Computed values

PBE gives MnSe (Fm$\bar{3}$m) (at 3 gigapascals) a density of states within about 0.2 eV of the Fermi energy of 0.616 states/eV per atom, an average electron speed at the Fermi level of 5.675 10⁵ m/s, a spin polarization around the Fermi energy of -25.90 % and a highest spin moment of any atom of 4.017 μ_B.

PBEsol gives HfZrW2Cr2 (Imm2) (+1.6% uniaxial strain along [010]) a density of states within about 0.2 eV of the Fermi energy of 0.537 states/eV per atom, a strain energy per atom of 3.169 meV per atom and a σ (uniaxial, tension positive) of 3.919 GPa.

r²SCAN gives Hf$_3$Zr$_2$C$_5$ (C2/m) (+1.6% uniaxial deformation along [001]) a density of states within about 0.2 eV of the Fermi energy of 0.127 states/eV per atom, a strain energy per atom of 4.274 meV per atom and a σ (uniaxial, tension positive) of 6.912 GPa.

PBEsol predicts that ZrSeTe (P$\bar{6}$m2) (remark: doubtful) has a density of states within about 0.2 eV of the Fermi energy of 0.435 states/eV per atom.

rev-vdW-DF2 gives rock-salt CdTe (Fm$\bar{3}$m) a density of states within about 0.2 eV of the Fermi energy of 0.445 states/eV per atom and an average electron speed at the Fermi level of 5.522 10⁵ m/s.

WC predicts that Ti$_6$BSi$_2$ (P$\bar{6}$2m) (+1.6% biaxial strain parallel to (0001), zero out-of-plane strain) has a density of states within about 0.2 eV of the Fermi energy of 0.650 states/eV per atom.

PBEsol gives SnZrTe$_3$ (R3m) a density of states within about 0.2 eV of the Fermi energy of 0.247 states/eV per atom.

WC predicts that HfTiN$_2$ (P4/mmm) (fixed HfZrN$_2$ cell) has a density of states within about 0.2 eV of the Fermi energy of 0.466 states/eV per atom and an average electron speed at the Fermi level of 6.624 10⁵ m/s.

optB88-vdW gives SiAl$_5$ (C2/m) (fixed GaAl$_5$ cell) (remark: doubtful) a density of states within about 0.2 eV of the Fermi energy of 0.435 states/eV per atom.

optB88-vdW predicts that a sheet of TaWS4 has a density of states within about 0.2 eV of the Fermi energy of 0.389 states/eV per atom.

LDA predicts that PdCo$_2$Si$_6$ (P$\bar{3}$m1) (ε$_{biax}$ = -1.5% in the (10$\bar{1}$0) plane) has a density of states within about 0.2 eV of the Fermi energy of 0.273 states/eV per atom, a strain energy per atom of 3.983 meV per atom and a mean biaxial stress (tension positive) of -2.679 GPa.

optB86b-vdW predicts that K2BiNbO6 (Pm) (on the lattice of K2TaNbO6) (remark: doubtful) has a density of states within about 0.2 eV of the Fermi energy of 0.056 states/eV per atom.

r²SCAN predicts that TiN (ε$_{biax}$ = +3% in the (110) plane) has a density of states within about 0.2 eV of the Fermi energy of 0.435 states/eV per atom, an average electron speed at the Fermi level of 6.846 10⁵ m/s, a strain energy per atom of 30.29 meV per atom and a mean biaxial stress (tension positive) of 16.48 GPa.

PBE gives KCoSe$_2$ (C2/c) (remark: not the ground state) a density of states within about 0.2 eV of the Fermi energy of 0.685 states/eV per atom, a spin polarization around the Fermi energy of -10.56 % and a highest spin moment of any atom of 1.112 μ_B.

LDA predicts that HfZrCl$_6$ (P312) (at 3 gigapascals) has a density of states within about 0.2 eV of the Fermi energy of 0.632 states/eV per atom.

PBE gives Ni$_2$GeSi (P4/mmm) a density of states within about 0.2 eV of the Fermi energy of 0.567 states/eV per atom and an average electron speed at the Fermi level of 4.871 10⁵ m/s.

revPBE gives Ga$_3$Al (P$\bar{6}$m2) (remark: doubtful) a density of states within about 0.2 eV of the Fermi energy of 0.416 states/eV per atom and an average electron speed at the Fermi level of 12.95 10⁵ m/s.

PBEsol predicts that WTeO$_6$ (P4/mmm) (at 3 gigapascals) (remark: doubtful) has a density of states within about 0.2 eV of the Fermi energy of 0.062 states/eV per atom.

PBE predicts that HfCo$_3$C$_2$ (P6/mmm) has a density of states within about 0.2 eV of the Fermi energy of 0.655 states/eV per atom.

r2SCAN+rVV10 predicts that NbPtSe$_2$Te$_2$ (P2/m) has a density of states within about 0.2 eV of the Fermi energy of 0.601 states/eV per atom.

PBE predicts that ScHf5 (P-62m) (at 3 GPa) has a density of states within about 0.2 eV of the Fermi energy of 0.645 states/eV per atom.

PBE predicts that HgCuAl$_2$O$_4$ (P$\bar{6}$m2) has a density of states within about 0.2 eV of the Fermi energy of 0.229 states/eV per atom, a spin polarization around the Fermi energy of -39.18 % and a highest spin moment of any atom of 0.213 μ_B.

rev-vdW-DF2 gives TiWN2 (P-6m2) (+1% biaxial strain in the (0001) plane) (remark: doubtful: the average over energy may be far from the value at the Fermi level itself, and can even change the other way) a density of states within about 0.2 eV of the Fermi energy of 0.479 states/eV per atom.

PBEsol predicts that CdNiCl$_4$ (I$\bar{4}$) (fixed CdZnCl$_4$ cell) has a density of states within about 0.2 eV of the Fermi energy of 1.097 states/eV per atom, a spin polarization around the Fermi energy of -100 % and a highest spin moment of any atom of 1.418 μ_B.

PBE+D3(BJ) gives ZrTe$_2$ (P$\bar{3}$m1) (ε$_{biax}$ = +2.25% in the (0001) plane) a density of states within about 0.2 eV of the Fermi energy of 0.311 states/eV per atom, an average electron speed at the Fermi level of 4.701 10⁵ m/s, a strain energy per atom of 7.130 meV per atom and a mean biaxial stress (tension positive) of 1.737 GPa.

r²SCAN predicts that TaNbCN (Cm) (+2.4% uniaxial deformation along [100], cell otherwise fixed) has a density of states within about 0.2 eV of the Fermi energy of 0.535 states/eV per atom and an average electron speed at the Fermi level of 3.325 10⁵ m/s.

PW91 predicts that ZrTi$_3$Si$_3$Ge (Pm) (ε$_{biax}$ = +0.75% in the (010) plane) has a density of states within about 0.2 eV of the Fermi energy of 0.313 states/eV per atom.

PBEsol predicts that CaCdSn$_2$ (Amm2) has a density of states within about 0.2 eV of the Fermi energy of 0.392 states/eV per atom and an average electron speed at the Fermi level of 6.888 10⁵ m/s.

rSCAN gives AuCuSi$_4$Sn$_4$ (C2) a density of states within about 0.2 eV of the Fermi energy of 0.285 states/eV per atom.

PBE predicts that the nickel cadmium antimonide NiCdSb3 (#107) (remark: doubtful) has a density of states within about 0.2 eV of the Fermi energy of 0.605 states/eV per atom.

PBEsol gives θ-Ga$_2$Cu a density of states within about 0.2 eV of the Fermi energy of 0.316 states/eV per atom, an average electron speed at the Fermi level of 10.84 10⁵ m/s, a VRH shear modulus G of 31.20 GPa, a polycrystalline Young's modulus (Hill) of 83.14 GPa, an elastic stiffness coefficient c$_{11}$ of 145.8 GPa and an elastic stiffness coefficient c$_{12}$ of 22.65 GPa.

PBEsol predicts that ThIrAl (P-62m) has a density of states within about 0.2 eV of the Fermi energy of 0.586 states/eV per atom.